Computed values

Calculations on LuSi2 (lutetium disilicide) in No. 191 with GGA-PBE yield a lowest optical phonon at the zone centre (negative if imaginary) of 137.9 cm⁻¹.
With MACE-MPA-0 (machine-learned potential), we obtain for Al5Mo3 in No. 47 (remark: doubtful: it relaxed to a cell whose proportions differ from the given one's by over 8%) a lowest optical phonon at the zone centre (negative if imaginary) of 86.22 cm⁻¹.
With GFN1-xTB (tight binding), we obtain for ordered Si0.5Ge0.5 in No. 44 a lowest optical phonon at the zone centre (negative if imaginary) of 73.31 cm⁻¹.
Calculations on Sn2CGe in P-4m2 with LDA yield a lowest optical phonon at the zone centre (negative if imaginary) of 81.95 cm⁻¹.
Calculations on Ga3ScO6 in No. 146 with GGA-PBE yield a lowest optical phonon at the zone centre (negative if imaginary) of 151.6 cm⁻¹.
Calculations on ordered Ge0.5Si0.5C in No. 187 with rev-vdW-DF2 yield a lowest optical phonon at the zone centre (negative if imaginary) of 44.76 cm⁻¹.
Calculations on GaAgSeTe in No. 123 with GGA-PBE yield a lowest optical phonon at the zone centre (negative if imaginary) of -67.36 cm⁻¹.
Calculations on 2H-tungsten diselenide in No. 194 (biaxially strained by +1% in the (0001) plane) with LDA yield a lowest optical phonon at the zone centre (negative if imaginary) of 24.82 cm⁻¹.
With WC, we obtain for HfMnSi in No. 194 (remark: doubtful) a lowest optical phonon at the zone centre (negative if imaginary) of -170.9 cm⁻¹.
Calculations on Pb3S2Se in No. 71 (uniaxial [100] strain of -1.5%) with GGA-PBEsol yield a lowest optical phonon at the zone centre (negative if imaginary) of 29.86 cm⁻¹.
With PET-OMat-S (machine-learned potential), we obtain for ordered In0.6Al0.4As0.6P0.4 in No. 160 a lowest optical phonon at the zone centre (negative if imaginary) of 34.26 cm⁻¹.
With r²SCAN, we obtain for Cd2SSe in P-6m2 (+1.2% biaxial strain in the (0001) plane) a lowest optical phonon at the zone centre (negative if imaginary) of 52.98 cm⁻¹.
With PET-OMat-S (machine-learned potential), we obtain for Cd2AgRh in No. 225 a lowest optical phonon at the zone centre (negative if imaginary) of 98.68 cm⁻¹.
Calculations on NiAs-type manganese selenide in No. 194 (+3% biaxial strain in (0001), no Poisson relaxation) with SevenNet-l3i5 (machine-learned potential) yield a lowest optical phonon at the zone centre (negative if imaginary) of 95.79 cm⁻¹.
With GGA-PBE, we obtain for L10 FeNi in No. 123 (biaxially strained by +0.5% in the (001) plane) a lowest optical phonon at the zone centre (negative if imaginary) of 203.8 cm⁻¹.
With GGA-PBEsol, we obtain for ordered In0.5Al0.5Sb in No. 156 (biaxially strained by -1% in the (0001) plane) a lowest optical phonon at the zone centre (negative if imaginary) of 35.20 cm⁻¹.
Calculations on Cs2AgFeCl6 (cesium silver iron chloride) in No. 123 with SevenNet-0 (machine-learned potential) yield a lowest optical phonon at the zone centre (negative if imaginary) of -146.2 cm⁻¹.
With r²SCAN+D3(BJ), we obtain for ordered Ga0.5Al0.5P0.5Sb0.5 in No. 25 a lowest optical phonon at the zone centre (negative if imaginary) of 82.45 cm⁻¹.
Calculations on AlGa2P3 in No. 119 (biaxially strained by -0.75% in the (001) plane) with GGA-PBEsol yield a lowest optical phonon at the zone centre (negative if imaginary) of 92.99 cm⁻¹.
With GGA-PBEsol, we obtain for ordered Hf0.5Zr0.5N in No. 123 a lowest optical phonon at the zone centre (negative if imaginary) of 177.3 cm⁻¹.
Calculations on zinc-blende GaN in F-43m (-2.4% biaxial strain in the (001) plane) with PBE+D3(BJ)-ATM yield a lowest optical phonon at the zone centre (negative if imaginary) of 542.2 cm⁻¹ and a mean electronic relative permittivity of 5.905. Experimentally, unstrained GaN (zinc blende, F-43m) has an electronic permittivity of 5.35 (single crystal, 300 K).
Calculations on Ca2ScTaO6 in P4/mmm with GGA-PBE yield a lowest optical phonon at the zone centre (negative if imaginary) of -137.0 cm⁻¹.
With MACE-MPA-0 (machine-learned potential), we obtain for W2MoO9 in Cmmm a lowest optical phonon at the zone centre (negative if imaginary) of -234.5 cm⁻¹.
Calculations on SrAu5 in P6/mmm (-0.75% uniaxial strain along [0001]) with LDA yield a lowest optical phonon at the zone centre (negative if imaginary) of 37.04 cm⁻¹.
With MACE-MPA-0 (machine-learned potential), we obtain for PbCsIClBr in No. 47 a lowest optical phonon at the zone centre (negative if imaginary) of -38.72 cm⁻¹.
Calculations on Sn2LaKO6 in No. 225 with GGA-PBE yield a lowest optical phonon at the zone centre (negative if imaginary) of -231.2 cm⁻¹.
Calculations on B2Al3P2As3 in Imm2 with GGA-PBEsol yield a lowest optical phonon at the zone centre (negative if imaginary) of 64.60 cm⁻¹.
Calculations on a 2D slab of MoTe2 (molybdenum ditelluride) (-0.5% in-plane biaxial strain) with GGA-PBE yield a lowest optical phonon at the zone centre (negative if imaginary) of 113.7 cm⁻¹.
Calculations on ordered Ta0.5Nb0.5C in No. 187 (biaxially strained by +1.6% in the (0001) plane) with GGA-PBE yield a lowest optical phonon at the zone centre (negative if imaginary) of 197.5 cm⁻¹.
Calculations on RuCuAl in F-43m with PET-MAD-S 1.6 (machine-learned potential) yield a lowest optical phonon at the zone centre (negative if imaginary) of 206.6 cm⁻¹.
Calculations on InAsF4 in No. 65 with PET-MAD-S 1.6 (machine-learned potential) yield a lowest optical phonon at the zone centre (negative if imaginary) of -318.1 cm⁻¹.
With GGA-PBEsol, we obtain for AuAgTe in No. 63 (uniaxial [001] strain of -4.5%) a lowest optical phonon at the zone centre (negative if imaginary) of 17.06 cm⁻¹.